crystal, space group, functional, result
SnRh₂Y, "Fm3̄m, cubic", r2SCAN+SOC, spin magnetisation 0.13 T
Fe₈Ni₃Ba₂Sb₂O₂₂, "C2/m, monoclinic", r2SCAN+U shifted to the HSE06 gap, refractive index at 589 nm for light polarized nearly perpendicular to the ab plane 2.24; refractive index for 589 nm light polarised parallel to the b-axis 2.28; n(589 nm) at 3° from the a axis 2.31